{"compound": "Ge3Si5", "space_group": "P3m1", "system": "neutral Ge vacancy (site 2 of 3), 32-atom cell, Si-rich", "method": "SevenNet-l3i5 (machine-learned potential)", "formation energy [eV]": 2.57}
{"compound": "ordered W0.5Mo0.5O3", "space_group": "Pm", "method": "PBE", "remark": "doubtful", "m_h* (harmonic average over directions) [m₀]": 1.757}
{"compound": "Ga3PAsSb", "space_group": "P3m1", "method": "PBEsol", "remark": "without LO-TO splitting", "highest-frequency Γ mode without LO–TO splitting [1/cm]": 348}
{"compound": "(010)-oriented Ge2BiSbTe5 surface", "space_group": "Cm", "system": "9.1 Å film", "method": "PBEsol", "remark": "doubtful: the cell's symmetry or starting geometry may have kept it from a lower structure", "surface energy σ [J/m^2]": 0.27}
{"compound": "(11-20)-oriented Al4P2AsSb surface", "space_group": "R3m", "system": "4.1 Å film", "method": "PET-MAD-S 1.6 (machine-learned potential)", "surface energy σ [J/m^2]": 0.62}
{"compound": "(010)-oriented PdTeSe surface", "space_group": "C2/m", "system": "4.0 Å film", "method": "PET-OMat-S (machine-learned potential)", "surface energy σ [J/m^2]": 0.32}
{"compound": "Cu", "system": "(110)-cut slab, about 10 Å thick, with Ni for the outermost Cu", "method": "PBEsol", "remark": "doubtful", "net magnetization [μB per atom]": 0.00}
{"compound": "Janus PtSSe", "space_group": "P3m1", "method": "LDA (VWN)", "remark": "doubtful", "electronic DOS in a window of about ±0.2 eV centered on the Fermi energy [states/eV per atom]": 0.169}
{"compound": "Sn3GeSSe7", "space_group": "Pm", "system": "free-standing 2D crystal, 1 layer", "method": "PBE+D3(BJ)", "remark": "doubtful", "conduction-band effective mass [m₀]": 0.36}
{"compound": "(11-20)-oriented TiCrC2 surface", "space_group": "R-3m", "system": "5.9 Å film", "method": "PET-OMat-S (machine-learned potential)", "surface energy σ [J/m^2]": 2.47}
{"compound": "BaCd2Sb2", "system": "(10-11)-cut slab, about 7 Å thick (on the ordered crystal's own axes), with Eu for the outermost Ba", "method": "PBEsol", "work function Φ [eV]": 3.81}
{"compound": "(100)-oriented Ni4As3Bi surface", "space_group": "Imm2", "system": "9.2 Å film", "method": "r2SCAN", "remark": "doubtful: it includes the strain energy of another functional's geometry", "surface energy σ [J/m^2]": 0.80}
{"compound": "Cd5S2Se2Te", "space_group": "Imm2", "system": "(100) surface, 8.6 Å film", "method": "rev-vdW-DF2", "ionization potential (IP) [eV]": 5.82}
{"compound": "PtAsF", "space_group": "P3m1", "method": "HSE06@PBE", "theoretical lowest direct bandgap [eV]": 2.108}
{"compound": "YAlO3", "space_group": "R-3c", "method": "PBEsol", "length of lattice vector a [Å]": 5.256, "c [Å]": 12.60, "theoretical density [g/cc]": 5.418, "mean nearest-neighbour distance [Å]": 1.956, "minimum interatomic distance [Å]": 1.888, "expt.": "YAlO3 (Pnma): density = 5.37 g/cm³ (298 K, Ce-activated)"}
{"compound": "(10-10)-oriented ordered Sc0.5In0.5N surface", "space_group": "R-3m", "system": "5.6 Å film", "method": "r²SCAN+D3(BJ)", "surface energy σ [J/m^2]": 3.04}
{"compound": "TaP", "space_group": "I41md", "method": "PBEsol", "volume per atom [Å^3/atom]": 15.4}
{"compound": "SnPtS2Se2", "space_group": "P2/m", "system": "neutral V_Sn, 24-atom cell", "method": "PBE+D3(BJ)", "remark": "doubtful: the moment doesn't fit the electron count, so bands are partly filled on this k-mesh", "total spin moment m_s of the cell [μB]": 0.962, "largest on-site spin moment [μB]": 0.116}
{"compound": "(11-20)-oriented CdSnSb2 surface", "space_group": "P3m1", "system": "6.9 Å film", "method": "PET-OMat-S (machine-learned potential)", "surface energy σ [J/m^2]": 0.28}
{"compound": "Nb2CS2", "space_group": "R-3m", "system": "free-standing 2D crystal, 3 layers", "method": "r²SCAN+D3(BJ)", "mean nearest-neighbour distance [Å]": 2.335, "geometric thickness (center to center of the outermost atoms) [Å]": 22.68, "average interlayer spacing [Å]": 8.535}
{"compound": "Au2AgSn", "space_group": "P-6m2", "system": "(11-20) surface, 8.3 Å film", "method": "PBE", "work function Φ [eV]": 4.31}
{"compound": "HfWO5", "space_group": "Pm", "system": "neutral V_O (site 3 of 5), 28-atom cell", "method": "PBEsol", "mean outward displacement of first-shell atoms from the defect site [Å]": 0.256, "maximum atomic displacement in the host lattice [Å]": 0.915}
{"compound": "TaWS2Se2", "space_group": "Cm", "method": "PBE+D3(BJ)", "average interlayer spacing [Å]": 6.157}
{"compound": "TiWAl6", "space_group": "P4/mmm", "system": "Mo_W, 1 in 4", "method": "r2SCAN", "length of lattice vector a [Å]": 3.797, "c [Å]": 8.399, "average distance from the impurity site to the 12 nearest atoms [Å]": 2.787, "ΔV/V (per-atom volumes) [%]": 0.013}